DFT results

formula	case	functional	remark	result
zero-bias MIM junction of FE Hf0.5Zr0.5O2(001) (Pca2_1) with W(110) on both sides	8 cation layers thick, ordered alloy, bcc W strained to match the film, abrupt single-domain model, polarization referenced to cubic fluorite, 1/2 N added per outermost cation at the top interface	LDA on r2SCAN+rVV10 geometries	not checked against measurements	Δ[(φn,top + φn,bottom)/2] between polarization states (up − down) -0.11 eV; Eup − E_down per unit area -0.03 J m⁻²
a shorted capacitor of polar (Pca21) Hf0.5Zr0.5O2 (111) between Ru(0001) electrodes	6 cation planes thick, ordered alloy, hcp Ru strained to fit the film, abrupt single-domain model, polarization counted from cubic fluorite, with 1/2 O removed and 1/2 F added for each outermost cation at its top interface	PBEsol on r2SCAN+rVV10 geometries	not checked against measurements	Δ[(φn,top + φn,bottom)/2] between polarization states (up − down) 0.01 eV; Eup − E_down per unit area -0.12 J m⁻²
a shorted capacitor of polar (Pca21) Hf0.5Zr0.5O2 (001) between Mo(110) electrodes	8 cation planes thick, ordered alloy, bcc Mo strained to fit the film, abrupt single-domain model, polarization counted from cubic fluorite, with 1/2 O removed and 1/2 F added for each outermost cation at its top interface	TASK on r2SCAN+rVV10 geometries	not checked against measurements	Δ[(φn,top + φn,bottom)/2] between polarization states (up − down) 0.12 eV